Simulation summary

H₃O⁺-mediated In–P bond hydrolysis in In(OH)₂(H₂O)–PH₂ (InP cluster model) in aqueous solution, 3 extra explicit H2O, [etchant] = 1 M, hydrolysis pathway
functional: PBE0-D3(BJ)/SMD//B3LYP-D4
remark: this method missed its lab check; the metal has fewer neighbors than in many solids, so may react far more easily than its film; the metal may hold too few waters; ωB97M-V's barriers on metals are below measured ones
Gibbs energy barrier at 25 °C (largest rise from the reactants or any minimum reached first): 76.5 kJ/mol
log10 of the Eyring rate per bond in s⁻¹ (25 °C, 1 mol/L of etchant): -0.6

m-hafnium oxide, pair made of a Ca substitutional on Hf and a N substitutional on O (Ca(Hf)–N(O)), charge +3, on the O site with 3 Hf at 2.04 to 2.14 Å, atom: Ca with 6 O at 2.17 to 2.43 Å, part of the defect
functional: r2SCAN meta-GGA
Bader charge of Ca (ground state): 1.58 e

gaseous CrCl2, name: chromium dichloride
functional: binary-encounter-Bethe (BEB) theory on G0W0 levels//ωB97X-D3(BJ)
remark: not checked against measurements
electron-impact ionization rate coefficient (Maxwellian electrons, kT = 2 eV): 2.2e-16 m³/s
electron-impact ionization rate coefficient (Maxwellian electrons, kT = 3 eV): 2.1e-15 m³/s
electron-impact ionization rate coefficient (Maxwellian electrons, kT = 5 eV): 1.4e-14 m³/s
electron-impact ionization rate coefficient (Maxwellian electrons, kT = 10 eV): 7.4e-14 m³/s

B4 zinc oxide, pair made of an Ag substitutional on Zn and a Si substitutional on Zn (Ag(Zn)–Si(Zn)), charge +2, spin 1/2, about C1 symmetry, nucleus: O with 3 Zn at 1.93 to 2.02 Å and 1 Ag at 2.09 Å, 2.09 Å from the atom with the most spin
functional: HSE06 hybrid DFT
net p spin on the atom (in its PAW sphere): 0.102 electrons

gaseous VPhCl3, name: trichloro(phenyl)vanadium
functional: B2GP-PLYP-D3(BJ)//ωB97X-D3(BJ)
remark: not checked against measurements; spin-contaminated
anion vertical detachment energy: 3.89 eV

inward diffusion of O at the Al/Rh-terminated RhAl(110) surface, 1.3 O atoms/nm², from its most stable site on the surface to that up to 2.15 Å deep
functional: rev-vdW-DF2 + harmonic transition-state theory
remark: not checked against measurements
log10 of the rate constant in s⁻¹ (200 °C): -22.7
log10 of the rate constant in s⁻¹ (300 °C): -16.6
log10 of the rate constant in s⁻¹ (400 °C): -12.2

amorphous In-Zn oxide (In:Zn = 1:3), 16 O atoms (those within 4 Å of the defect) at an O vacancy with one H 3.2 Å away (charge -1; as H on metal; the missing O was bonded to 4 Zn; the metals nearest to the vacant site are Zn at 1.5 Å, Zn at 1.6 Å, Zn at 2.0 Å, Zn at 2.7 Å and Zn at 3.2 Å)
functional: r2SCAN meta-GGA
remark: not checked against measurements; a learned potential made the glass; it may ionize in a larger cell; metals trap two of the electrons, and in HSE06 such forms are almost never as stable as charge +1; without the cell's charged background, about 0.2 eV higher per unit of positive charge
mean initial-state O 1s binding-energy shift (relative to the same atoms without the defect): -0.14 eV

H/Si(100)-(2×1) with H-Si-Si-H dimers, etch step H(g) → H (on the site's neighbour Si), with the surface's Si-Si parted (the first reaction of H• near the Si-Si back bond of (*Si)2(*SiH)SiH; biaxially strained by -2%), lateral cell size: 1.14 nm²
functional: r2SCAN+rVV10
remark: not checked against measurements
reaction energy (from the separated reactants to the product): -1.00 eV

silicon carbide in P6₃mc, primary Si recoil, 4H phase, one MD run in a 192-atom cell at 0 K, primary knock-on atom at one of the nonequivalent lattice sites with 4 carbon neighbours, launched with 67.5 eV roughly 3° from [0001] and 3° from head-on with a bonded atom, its line of flight missing the carbon atom 1.9 Å ahead by 0.1 Å
functional: r2SCAN molecular dynamics
number of vacant C sites left: 1
number of vacant Si sites left: 0.00
number of atoms left out of place (interstitial, shifted or on another element's site): 4
number of atoms that took a like atom's site: 1
final distance of the struck atom from its site: 5.0 Å

aqueous conversion of [WO2(C2H3O2)(OH)(H2O)2] (distorted octahedral, singlet, ligand bound by 1 carboxyl O) to [WO2(C2H4O2)(OH)2(H2O)] (octahedral, singlet, ligand bound by 1 carboxyl O, protonated at carboxyl O), balanced by liquid water; ligand, in any protonation state: acetate
functional: LC-ωPBE-D3(BJ)/SMD//B3LYP-D4 with no outer waters
remark: not checked against measurements
standard Gibbs energy change at 25 °C: -4.7 kJ/mol

GaN (P63mc) with Sc on 1.39% of the Ga sites (6.1×10²⁰ cm⁻³), periodic array of neutral dopants, at the undoped r2SCAN lattice, no spin-orbit coupling
functional: LAK on r2SCAN geometries
remark: not checked against measurements
dopant scattering potential for electrons (rms matrix element times cell volume, between states 0.40 Å⁻¹ apart and 0.65 eV from the band edge): 33 eV Å³

interstitial H in the SiO₂/Ge(001) interface region, 7.2 Å into the Ge from interface 2, bonded to 2 Ge at charge +1, bonded to 1 Ge at charge -1
functional: HISS
remark: one site in one model; the same calculation in HSE06 missed its lab check
transition level above valence band of Ge (+1/-1): 0.59 eV

bare InP(110), N atom (bonded to P and 3 In of the surface) of reacted NF3 (split into N (on In and P), 2 × F (on P) and F (on In)), coverage 0.68 per nm²
functional: HSE06 ΔSCF on r2SCAN+rVV10 geometries
remark: not checked against measurements; other products may be lower
core-level N 1s binding-energy shift (relative to N bonded to 3 F in gaseous NF3): -12.39 eV

a-Al₂O₃ with an areal fluorine density of 7.2×10¹⁴ cm⁻², ligand transfer F* + SiCl(CH3)3 → Cl* + SiF(CH3)3, which hands Cl to a top Al atom (originally bonded to 2 O and 2 F), in-plane supercell area: 1.11 nm2
functional: rev-vdW-DF2//r2SCAN+rVV10
remark: r2SCAN+rVV10 missed its lab check on barriers; one patch of a glass that a learned potential made; the barrier may be largely the molecule's release from another site; the surface is metastable, as it has a lower form
activation barrier (from the adsorbed state): 0.98 eV
transition-state energy (relative to the separated reactants): 0.20 eV
reverse barrier (from the adsorbed products): 0.66 eV

RuCl₂(CO)₃* → RuCl₂(CO)₂* + CO* on C₂H₅-precovered Ru(0001) (3.9 C₂H₅/nm²), periodic surface cell of 1.02 square nanometres
functional: optB88-vdW//rev-vdW-DF2
remark: the same calculation in rev-vdW-DF2 missed its lab check on clean surfaces' barriers
activation barrier from the adsorbed reactant: 0.47 eV
energy of the transition state relative to the gas-phase reactant: -3.88 eV
energy of the transition state less that on the clean surface, both relative to the gas: 0.67 eV

O vacancy near the interface of amorphous SiO2 on rutile SnO2(101), 1.9 Å into the rutile SnO2 from interface 1, total charge 0, reaction: the O vacancy + H2 → 2 H on its cations
functional: RPBE
remark: one path at one site in one model; the H2 is bound to the site; not checked against measurements
energy of the initial state relative to the neutral site alone and H2 in the gas: 1.66 eV
energy of the transition state relative to the neutral site alone and H2 in the gas: 1.89 eV
energy of the final state relative to the neutral site alone and H2 in the gas: 0.65 eV

HfZrO4 in Pc, Sc on Hf's site next to interstitial H, polar orthorhombic phase, Hf and Zr in alternate (001) planes, charge -1, spin 1/2, about C1 symmetry, nucleus: Sc with 7 O at 2.10 to 2.32 Å and 1 H at 2.36 Å, part of the defect, 3.77 Å from the atom with the most spin
functional: r2SCAN on HSE06 geometries
remark: transition-metal guests' couplings missed their lab check; this charge is never the stable one
isotropic ⁴⁵Sc hyperfine coupling a: -3.38 MHz
axial ⁴⁵Sc hyperfine coupling b (A∥ = a + 2b): -0.44 MHz

non-crystalline In–Ga–Zn oxide with [In]:[Ga]:[Zn] = 1:1:2, O atom (bonded to 2 Ga and 1 Zn; 3.07 Å from the defect) at interstitial H (charge -1; as H on metal; nearest metals Zn at 1.6 Å, Ga at 1.7 Å, Ga at 3.5 Å, In at 3.5 Å and In at 3.6 Å)
functional: HSE06 on r2SCAN geometries
remark: such values missed their lab check; a learned potential made the glass; usually not the lowest form at this charge
quadrupole coupling C_Q of ¹⁷O: 5.72 MHz

freestanding ZrO₂ membrane with (010) faces and 6 cation layers, derived from the polar oIII polymorph (Pca2_1), polar axis [001], 2 added O (peroxo) per side per 27 Å² cell
functional: one-shot HSE06 on r2SCAN+rVV10 orbitals and geometries
remark: not checked against measurements; the bare film is only metastable
energy change from the bare film (per O added as a peroxide, taking up O2, negative if favorable): 0.268 eV
change in ionisation energy from the bare film (from the bulk band edge, mean of both faces): 1.66 eV

a-W₄₈Si₁₂C₄₀, quenched from the melt
functional: GGA-PBEsol
remark: some light atoms bonded to each other; a learned potential made the glass
density of states at the Fermi level: 0.40 states/(eV atom)

a-Mo₃₆Si₂₄O₄₀, quenched from the melt
functional: GGA-PBEsol
remark: its elements have begun to separate, so it may depend on the cell's size; a learned potential made the glass
shortest distance from Si to the nearest Si: 2.33 Å
shortest distance from Si to the nearest Mo: 2.35 Å
shortest distance from Si to the nearest O: 1.57 Å
shortest distance from Mo to the nearest Mo: 2.27 Å
shortest distance from Mo to the nearest O: 1.92 Å
shortest distance from O to the nearest O: 2.31 Å

gaseous PbCl3, name: lead trichloride
functional: binary-encounter-Bethe (BEB) theory on G0W0 levels//ωB97X-D3(BJ)
remark: not checked against measurements; too low, as an outer core shell is left out
total electron-impact ionization cross section at 100 eV: 13.5 Å²
total electron-impact ionization cross section at 200 eV: 10.2 Å²
total electron-impact ionization cross section at 500 eV: 5.70 Å²
total electron-impact ionization cross section at 1000 eV: 3.39 Å²

the aqueous cleavage of the Si-H bond of SiH(SiH3)2-H (a cluster model of silicon) by F⁻, 6 further explicit waters, etchant at 1 mol/L, associative path
functional: r2SCAN-D4/SMD//B3LYP-D4
remark: this method missed its lab check; the change with temperature is unreliable
log10 of the Eyring rate per bond in s⁻¹ (80 °C, 1 mol/L of etchant): -2.6

ZrSi2 in Cmcm, Re migration by the vacancy mechanism, on Zr's site, paired with a vacancy of Zr, axes c < a < b
functional: RPBE on r2SCAN geometries
remark: not checked against measurements; an upper bound; activation energies built on it missed their lab check
migration barrier (along [100]): 3.83 eV
upper bound on the migration barrier (within the (010) plane): 4.12 eV
top of the highest hop in which the guest moves (above the lowest guest-vacancy pair): 3.27 eV